Calculated properties

Q: What does r²SCAN give for Mg₁₇In₁₀O₂₈(O₂)₄ in No. 8?
A: The formation energy is -2.25 eV per atom.

Task: estimate the r²SCAN+rVV10 result for Sr₃MgAs₆O₁₈I₂ in No. 146.
Answer: volume 14.9 Å³ per atom

Q: What does r²SCAN give for the (101) surface plane of Al₂SiSe in No. 122 (remark: may be polar)?
A: The surface energy is 0.91 J/m².

Task: estimate the r²SCAN result for BaMo₂O₆ in No. 64.
Answer: magnetic moment 0.00 μB per atom

Task: estimate the PBEsol result for Mn2Ga2Sn3Si2 in I4/mmm.
Answer: magnetic moment 0.00 μB per atom

Q: What does r²SCAN give for CuNb₂O₆ in No. 141?
A: The magnetic moment is 0.00 μB per atom.

Q: What does r²SCAN give for RuCuZn₂ in No. 63?
A: The formation energy is -0.09 eV per atom.

Q: What does r²SCAN+rVV10 give for Ag2Cu2O2(SeO3) in P-1?
A: The largest atomic moment is 0.58 μB, the magnetisation is 0.00 T and the lead of parallel spins over the best other order is -74 meV per magnetic atom.

Task: estimate the r²SCAN result for the (0001) surface plane of Ba₃Ir₂O₉ in No. 166.
Answer: surface energy 0.44 J/m²

Task: estimate the PET-OMat, harmonic, on a structure that the potential relaxed and DFT didn't result for BaPbCr2O5 in Pnma.
Answer: lowest optical phonon at Γ (negative if imaginary) by a learned potential 31 cm⁻¹, highest phonon at Γ without the LO shift by a learned potential 665 cm⁻¹, lowest phonon among the waves that double the cell (negative if imaginary) by a learned potential 19 cm⁻¹, most imaginary phonon (negative, or 0 if there is none) by a learned potential 0 cm⁻¹, top of the phonon spectrum by a learned potential 684 cm⁻¹ and mean phonon frequency by a learned potential 283 cm⁻¹

Q: What does r²SCAN+rVV10 give for BiIr₂O₇ in No. 14?
A: The magnetic moment is 0.00 μB per atom.

Task: estimate the r²SCAN+rVV10 result for NiAl₂(P₂S₆)S₂ in No. 12.
Answer: density 2.77 g/cm³, energy above competing phases 35 meV/atom and cohesive energy 4.07 eV/atom

Task: estimate the r²SCAN result for InTi₄N₅ in No. 164.
Answer: density 5.93 g/cm³, energy above competing phases 164 meV/atom, cohesive energy 5.94 eV/atom and states at Fermi level 0.35 per eV per atom

Task: estimate the r²SCAN+U result for InVO₃ in No. 5.
Answer: volume 11.7 Å³ per atom

Task: estimate the r²SCAN result for Ag3ZnO2 in P31m.
Answer: density 8.29 g/cm³, energy above competing phases 31 meV/atom, cohesive energy 3.23 eV/atom and states at Fermi level 0.10 per eV per atom

Q: What does r²SCAN+rVV10 give for Sc2MnAlBi in Pmc21?
A: The volume is 21.1 Å³ per atom.

Task: estimate the r²SCAN result for VRu₂B in No. 82.
Answer: magnetic moment 0.00 μB per atom

Q: What does r²SCAN+rVV10 give for MgAg4Bi2 in R-3m?
A: The density is 9.65 g/cm³, the energy above competing phases is 106 meV/atom, the cohesive energy is 2.77 eV/atom and the states at Fermi level is 0.23 per eV per atom.

Task: estimate the HSE06 result for Ra4AcThMo2O12 in Pm.
Answer: magnetic moment 0.00 μB per atom

Task: estimate the r²SCAN result for Ni9S8 in Fm-3m.
Answer: largest atomic moment 1.19 μB, magnetisation 0.22 T, size of the spin polarisation at Fermi level 51 % and lead of parallel spins over the best other order 6 meV per magnetic atom

Q: What does r²SCAN give for the (001) surface plane of Ba₂GeS₄ in No. 62?
A: The surface energy is 0.24 J/m².

Q: What does r²SCAN give for Ba2V2Se5 in Pnma?
A: The volume is 28.8 Å³ per atom.

Q: What does r²SCAN+U give for AgFe₅O₈ in No. 212?
A: The volume is 11.1 Å³ per atom.

Task: estimate the r²SCAN+U result for ZnW₂O₆ in No. 31.
Answer: net moment per magnetic atom with spins free to turn 0.00 μB

Q: What does r²SCAN give for ScCo2Ga in Fm-3m (no spin)?
A: The density is 7.50 g/cm³ and the states at Fermi level is 0.142 per eV per atom.

Q: What does r²SCAN give for the (131) surface of Ti2NiB3 in Cmcm (no spin)?
A: The work function is 4.45 eV.

Q: What does r²SCAN give for Ca2LuY2Co5C5 in P42/mmc?
A: The largest atomic moment is 1.52 μB, the magnetisation is 0.00 T, the size of the spin polarisation at Fermi level is 0.00 % and the lead of parallel spins over the best other order is -62.3 meV per magnetic atom.

Task: estimate the r²SCAN+U result for CaTi₂O₄ in No. 63.
Answer: shear modulus 98 GPa and Young's modulus 247 GPa

Task: estimate the r²SCAN result for Y₂NiIr in No. 11.
Answer: formation energy -0.66 eV per atom

Task: estimate the r²SCAN result for CuZr₂N₃ in No. 166.
Answer: bulk modulus 201 GPa

Q: What does r²SCAN give for Ti₂Zn₃Si in No. 65?
A: The magnetic moment is 0.00 μB per atom.

Q: What does r²SCAN give for Na₂HfGeO₅ in No. 14 (spin-restricted)?
A: The calculated band gap is 4.04 eV.